First-principles data

At the RPBE//r2SCAN+rVV10 level, the etch step (*O)3HfF + HF(g) + H2O(g) → (*O)2HfF2···*OH + H2O(g) (HF adding across the Hf-O back bond, with H2O as the proton's relay; Hf in place of the reacting Si atom) on single-silanol-terminated (101) surface of α-cristobalite SiO2 with a hydroxyl density of 4.9 nm⁻² (cell area 1.63 nm²) (remark: not checked against measurements; a better way to the gas may need less) shows an energy required to desorb the volatile reaction product of 0.50 eV.